| Crystal | Symmetry | Functional | Shear modulus [GPa] | Young's modulus [GPa] | Poisson ratio | Density [g/cm³] | Hydrostatic bulk modulus [GPa] | Universal anisotropy index |
|---|---|---|---|---|---|---|---|---|
| orthorhombic MnRu5Al6 | Immm | DFT-r2SCAN | 118 | 294 | 0.25 | 7.46 | 195 | 0.13 |